monoclinic Co3CuGe4 (Pm)
functional: GGA-PBEsol
formation energy: -0.23 eV per atom

triclinic Li9In2N5 (P-1)
functional: r²SCANh
formation energy: -0.39 eV per atom

CdZnSn2N4 (Pmn21)
functional: r²SCAN
formation energy: 0.03 eV per atom

orthorhombic CsZr4Ga2Sb2 (Cmmm)
functional: r²SCAN
formation energy: -0.78 eV per atom

rhombohedral LuZn8Co15S32 (R3m)
functional: r²SCAN
formation energy: -0.66 eV per atom

Ti2GaC MAX phase (P63/mmc)
functional: r²SCAN
formation energy: -0.85 eV per atom

cubic ordered Ba0.75Sr0.25O (Pm-3m)
functional: HSE06
formation energy: -2.57 eV per atom

orthorhombic Ag2Si2O5 (Pbcm)
functional: r²SCAN
formation energy: -2.00 eV per atom

MoSb2O8 (P-1)
functional: r²SCAN
formation energy: -1.60 eV per atom

zircon-type yttrium arsenate (I41/amd)
functional: r²SCAN
formation energy: -2.62 eV per atom

trigonal Pt2Ga2Al (P-3m1)
functional: r²SCAN+rVV10
formation energy: -0.78 eV per atom

Y2Zr11C12 (P-3)
functional: r²SCAN
formation energy: -0.88 eV per atom

trigonal KFe12As6 (P-31m)
functional: r²SCAN
formation energy: -0.12 eV per atom

Ca7LaW7SbO32 (P-4)
functional: r²SCAN
formation energy: -2.82 eV per atom

triclinic ordered Mg0.25Cd0.25Zn0.5BeTe2 (P1)
functional: r²SCAN
formation energy: -0.55 eV per atom

IrSn2 (Fm-3m)
functional: SCAN
formation energy: -0.35 eV per atom

triclinic Ag23PbHgO4(PO4)7 (P1)
functional: r²SCANh
formation energy: -1.12 eV per atom

orthorhombic MgSi2O5 (Pbcn)
functional: r²SCAN
formation energy: -2.93 eV per atom

rhombohedral TiVCN (R3m)
functional: r²SCAN
formation energy: -1.19 eV per atom

Li2O (Fm-3m)
functional: r²SCAN+rVV10
formation energy: -2.01 eV per atom
expt.: formation enthalpy -597.9 kJ/mol (cubic, 298.15 K)

orthorhombic Mn2B (dimanganese boride) (Cmcm)
functional: r²SCAN
formation energy: -0.28 eV per atom
expt.: Mn2B (tetragonal, I4/mcm): formation enthalpy -91.6 kJ/mol, or -0.316 eV/atom (298 K)

monoclinic CuTi2O5 (C2/m)
functional: r²SCAN+U
formation energy: -2.62 eV per atom

trigonal Na3Bi4Te8 (P-3m1)
functional: r²SCAN+rVV10
formation energy: -0.52 eV per atom

rhombohedral Y2Cu2O2(OH)SeS (R-3m)
functional: r²SCAN+D4
formation energy: -2.10 eV per atom